Relaxed structures from a DFT study of MoO2Br adsorbed on Si-terminated Mo3Si(110) precovered with 11.8 O per nm²

They can include metastable forms and reference structures, such as a clean host or a free molecule. Learned potentials proposed many of the starting structures, and made any amorphous part.

A slab (BrMo49O18Si24), relaxed in rev-vdW-DF2 with the first 32 atoms held:
92
Lattice="11.9807 0 0 -3.9936 11.2955 0 0 0 22.5" pbc="T T F"
Si 5.99 0 6
Si 9.984 1.412 6
Si 1.997 2.824 6
Si 5.99 4.236 6
Si -1.997 5.648 6
Si 1.997 7.06 6
Si 5.99 8.472 6
Si -1.997 9.884 6
Mo 0.499 0.706 6.865
Mo 3.494 0.706 6.865
Mo -0.499 3.53 6.865
Mo 8.486 3.53 6.865
Mo 4.493 6.354 6.865
Mo 7.488 6.354 6.865
Mo 0.499 9.178 6.865
Mo 3.494 9.178 6.865
Mo 7.987 0.706 7.729
Mo 5.99 2.118 7.729
Mo 3.994 3.53 7.729
Mo 1.997 4.942 7.729
Mo 0 6.354 7.729
Mo -1.997 7.766 7.729
Mo 7.987 9.178 7.729
Mo 5.99 10.589 7.729
Mo 1.498 2.118 8.594
Mo 10.483 2.118 8.594
Mo 6.489 4.942 8.594
Mo 9.485 4.942 8.594
Mo 2.496 7.766 8.594
Mo 5.491 7.766 8.594
Mo -1.498 10.589 8.594
Mo 1.498 10.589 8.594
Si 3.955 1.443 9.443
Si 0.041 4.242 9.412
Si 0.037 0.01 9.47
Si 7.96 2.839 9.471
Si 3.978 5.663 9.467
Si 7.981 7.064 9.482
Si 0.038 8.431 9.472
Si 3.974 9.888 9.495
Mo 6.476 0.736 10.288
Mo 9.41 0.679 10.339
Mo 5.477 3.493 10.294
Mo -1.501 6.41 10.295
Mo 2.513 3.565 10.363
Mo 1.481 6.305 10.393
Mo -2.518 9.145 10.355
Mo 6.521 9.256 10.359
Mo 10.002 3.58 11.002
Mo 0.01 10.576 11.027
Mo -0.042 2.097 11.105
Mo 6.016 6.306 11.137
Mo 4.072 7.789 11.181
Mo 7.991 4.943 11.344
Mo 2.018 9.212 11.328
Mo 2.076 0.708 11.355
Mo 4.573 2.078 12.05
Mo 0.277 4.861 12.048
Mo 7.471 2.026 12.056
Mo 3.722 4.985 12.094
Mo -0.596 7.721 12.112
Mo 8.524 7.734 12.123
Mo 7.537 10.765 12.088
Mo 4.55 10.712 12.201
Si 1.949 3.073 12.777
Si 2.179 6.96 12.754
Si 6.132 8.587 12.845
O 11.402 1.394 13.08
O 7.38 3.783 13.138
O 2.685 10.172 13.136
O -2.624 11.01 13.131
O 2.798 1.743 13.189
Si 9.991 2.265 13.209
O 8.699 5.922 13.162
O 1.149 8.128 13.232
Si 5.998 4.622 13.286
Si 10.015 4.92 13.308
Si -1.261 10.064 13.255
Si 1.268 11.042 13.257
O 8.741 1.194 13.512
O 5.853 1.285 13.492
O 4.665 3.645 13.478
O -0.704 5.996 13.512
O 6.09 10.158 13.521
O -1.89 8.549 13.561
O 0.986 3.933 13.745
O 2.916 6.04 13.927
Mo 4.8 6.85 13.859
O 9.981 3.569 14.285
O 0.001 10.567 14.258
O 6.008 5.625 14.615
Br 4.074 8.418 15.586

A slab (BrMo49O18Si24), relaxed in rev-vdW-DF2 with the first 32 atoms held:
92
Lattice="11.9807 0 0 -3.9936 11.2955 0 0 0 22.5" pbc="T T F"
Si 5.99 0 6
Si 9.984 1.412 6
Si 1.997 2.824 6
Si 5.99 4.236 6
Si -1.997 5.648 6
Si 1.997 7.06 6
Si 5.99 8.472 6
Si -1.997 9.884 6
Mo 0.499 0.706 6.865
Mo 3.494 0.706 6.865
Mo -0.499 3.53 6.865
Mo 8.486 3.53 6.865
Mo 4.493 6.354 6.865
Mo 7.488 6.354 6.865
Mo 0.499 9.178 6.865
Mo 3.494 9.178 6.865
Mo 7.987 0.706 7.729
Mo 5.99 2.118 7.729
Mo 3.994 3.53 7.729
Mo 1.997 4.942 7.729
Mo 0 6.354 7.729
Mo -1.997 7.766 7.729
Mo 7.987 9.178 7.729
Mo 5.99 10.589 7.729
Mo 1.498 2.118 8.594
Mo 10.483 2.118 8.594
Mo 6.489 4.942 8.594
Mo 9.485 4.942 8.594
Mo 2.496 7.766 8.594
Mo 5.491 7.766 8.594
Mo -1.498 10.589 8.594
Mo 1.498 10.589 8.594
Si 3.958 1.438 9.44
Si 0.029 4.226 9.408
Si 0.032 0.047 9.52
Si 7.958 2.831 9.462
Si 3.996 5.663 9.475
Si 7.983 7.056 9.476
Si 0.02 8.441 9.466
Si 3.979 9.886 9.507
Mo 6.477 0.73 10.282
Mo 9.432 0.674 10.34
Mo 5.483 3.502 10.289
Mo 2.516 3.57 10.323
Mo 1.496 6.338 10.33
Mo -1.495 6.393 10.302
Mo -2.525 9.137 10.352
Mo 6.527 9.238 10.355
Mo 9.966 3.537 11.011
Mo 0.003 10.575 11.023
Mo 6.028 6.296 11.159
Mo 4.059 7.76 11.188
Mo -0.044 2.17 11.325
Mo 7.996 4.936 11.345
Mo 2.022 9.204 11.329
Mo 2.078 0.716 11.384
Mo 0.286 4.96 11.947
Mo 4.591 2.06 12.032
Mo 7.459 2.015 12.055
Mo 3.65 4.945 12.128
Mo -0.584 7.724 12.098
Mo 8.534 7.729 12.123
Mo 7.523 10.689 12.105
Mo 4.524 10.675 12.181
Si 2.129 3.137 12.817
Si 2.161 6.943 12.755
Si 6.113 8.544 12.838
O 11.244 1.226 13.086
O 7.393 3.778 13.134
O 2.68 10.155 13.141
O -2.631 11.009 13.139
O 2.842 1.718 13.197
Si 9.907 2.213 13.235
O 0.566 3.303 13.219
O 8.74 5.906 13.157
O 1.145 8.131 13.216
Si -1.26 10.067 13.249
Si 6.011 4.625 13.267
Si 10.04 4.878 13.304
Si 1.262 11.026 13.252
O 8.656 1.15 13.533
O 5.848 1.27 13.48
O 4.711 3.617 13.474
O -0.65 5.918 13.542
O -1.874 8.541 13.548
O 6.04 10.108 13.513
Mo 4.79 6.829 13.878
O 2.896 6.083 13.977
O 9.96 3.528 14.292
O 0 10.555 14.26
O 6.007 5.602 14.618
Br 4.168 8.408 15.635

A slab (BrMo49O18Si24), relaxed in rev-vdW-DF2 with the first 32 atoms held:
92
Lattice="11.9807 0 0 -3.9936 11.2955 0 0 0 22.5" pbc="T T F"
Si 5.99 0 6
Si 9.984 1.412 6
Si 1.997 2.824 6
Si 5.99 4.236 6
Si -1.997 5.648 6
Si 1.997 7.06 6
Si 5.99 8.472 6
Si -1.997 9.884 6
Mo 0.499 0.706 6.865
Mo 3.494 0.706 6.865
Mo -0.499 3.53 6.865
Mo 8.486 3.53 6.865
Mo 4.493 6.354 6.865
Mo 7.488 6.354 6.865
Mo 0.499 9.178 6.865
Mo 3.494 9.178 6.865
Mo 7.987 0.706 7.729
Mo 5.99 2.118 7.729
Mo 3.994 3.53 7.729
Mo 1.997 4.942 7.729
Mo 0 6.354 7.729
Mo -1.997 7.766 7.729
Mo 7.987 9.178 7.729
Mo 5.99 10.589 7.729
Mo 1.498 2.118 8.594
Mo 10.483 2.118 8.594
Mo 6.489 4.942 8.594
Mo 9.485 4.942 8.594
Mo 2.496 7.766 8.594
Mo 5.491 7.766 8.594
Mo -1.498 10.589 8.594
Mo 1.498 10.589 8.594
Si 11.931 0.028 9.44
Si 4.051 1.414 9.437
Si 0.018 4.216 9.441
Si 7.995 2.827 9.461
Si 3.964 5.639 9.485
Si 7.994 7.071 9.45
Si -0.005 8.52 9.457
Si 3.971 9.895 9.453
Mo 1.466 6.3 10.348
Mo -1.454 6.438 10.3
Mo -2.542 9.159 10.34
Mo 6.526 9.217 10.265
Mo 9.439 0.653 10.384
Mo 6.536 0.761 10.391
Mo 5.455 3.531 10.37
Mo 2.53 3.566 10.354
Mo 1.998 0.704 11.01
Mo 10.041 3.544 11.089
Mo 8.013 5.018 11.138
Mo 5.981 6.324 11.112
Mo 1.971 9.108 11.127
Mo 3.987 7.745 11.178
Mo 0.032 2.091 11.269
Mo -0.021 10.65 11.265
Mo 4.425 2.119 12.08
Mo 7.56 2.369 12.109
Mo 0.504 4.838 12.075
Mo -0.515 7.89 12.093
Mo 4.489 10.352 12.097
Mo 7.526 10.577 12.072
Mo 8.55 7.934 12.222
Mo 3.427 4.873 12.281
Si -2.027 5.782 12.656
Si 6.087 8.436 12.711
Si 9.799 1.509 12.783
Si 2.233 11.233 12.778
Si 6.013 4.253 12.957
O 0.747 3.015 13.066
O 7.678 4.335 13.106
O -1.358 4.376 13.135
O 1.247 8.355 13.094
O -0.765 9.72 13.055
O 4.712 0.358 13.188
O 11.301 1.036 13.19
Si 2.375 7.171 13.19
Si 2.042 2.011 13.26
Si -2.08 10.69 13.258
O 5.935 2.633 13.452
O 1.818 5.623 13.533
O 6.015 9.974 13.463
O 3.26 3.081 13.577
O -1.97 7.149 13.593
O -3.301 9.613 13.596
O 8.622 1.83 13.822
O 3.35 10.635 13.777
Mo 4.899 6.884 14.023
O 5.02 4.957 14.067
O 1.985 0.701 14.3
O 3.252 7.531 14.584
Br 6.509 7.234 15.802

A slab (Mo48O16Si24), relaxed in rev-vdW-DF2 with the first 32 atoms held:
88
Lattice="11.9807 0 0 -3.9936 11.2955 0 0 0 22.5" pbc="T T F"
Si 5.99 0 6
Si 9.984 1.412 6
Si 1.997 2.824 6
Si 5.99 4.236 6
Si -1.997 5.648 6
Si 1.997 7.06 6
Si 5.99 8.472 6
Si -1.997 9.884 6
Mo 0.499 0.706 6.865
Mo 3.494 0.706 6.865
Mo -0.499 3.53 6.865
Mo 8.486 3.53 6.865
Mo 4.493 6.354 6.865
Mo 7.488 6.354 6.865
Mo 0.499 9.178 6.865
Mo 3.494 9.178 6.865
Mo 7.987 0.706 7.729
Mo 5.99 2.118 7.729
Mo 3.994 3.53 7.729
Mo 1.997 4.942 7.729
Mo 0 6.354 7.729
Mo -1.997 7.766 7.729
Mo 7.987 9.178 7.729
Mo 5.99 10.589 7.729
Mo 1.498 2.118 8.594
Mo 10.483 2.118 8.594
Mo 6.489 4.942 8.594
Mo 9.485 4.942 8.594
Mo 2.496 7.766 8.594
Mo 5.491 7.766 8.594
Mo -1.498 10.589 8.594
Mo 1.498 10.589 8.594
Si 0.04 4.225 9.429
Si 3.985 5.634 9.427
Si 0.043 0.009 9.477
Si 3.961 1.442 9.469
Si 7.956 2.809 9.482
Si 7.972 7.08 9.468
Si 0.038 8.441 9.476
Si 3.959 9.9 9.5
Mo 6.48 0.747 10.35
Mo 9.41 0.662 10.349
Mo 5.495 3.491 10.324
Mo 1.459 6.306 10.319
Mo -1.465 6.389 10.3
Mo 6.523 9.267 10.309
Mo 2.511 3.562 10.395
Mo -2.514 9.131 10.358
Mo 9.99 3.543 11
Mo 0.01 10.557 11.043
Mo -0.058 2.059 11.128
Mo 8.054 4.982 11.149
Mo 4.022 7.768 11.11
Mo 5.992 6.33 11.156
Mo 2.048 0.663 11.358
Mo 2.019 9.149 11.406
Mo 3.672 5.07 12.021
Mo 4.544 2.081 12.1
Mo 0.354 4.896 12.067
Mo -0.575 7.679 12.12
Mo 8.52 7.661 12.093
Mo 7.495 10.683 12.117
Mo 7.467 2.071 12.178
Mo 4.537 10.656 12.196
Si 6.125 8.421 12.712
Si 1.927 3.029 12.792
Si 6.015 4.293 12.842
Si 2.203 6.804 12.79
O 11.385 1.323 13.087
O 8.674 5.823 13.104
O -2.64 10.953 13.138
O 2.787 1.705 13.204
Si 9.984 2.211 13.226
O 1.22 8.063 13.213
O 2.671 10.139 13.2
Si 10.018 4.868 13.271
Si -1.277 10.01 13.258
Si 1.248 11.006 13.297
O 8.761 1.114 13.542
O 4.547 3.847 13.518
O -0.726 5.974 13.515
O 5.766 1.26 13.566
O 7.239 3.574 13.606
O -1.89 8.487 13.557
O 5.981 9.872 13.567
O 0.977 3.847 13.789
O 10.012 3.53 14.27
O -0.026 10.5 14.276
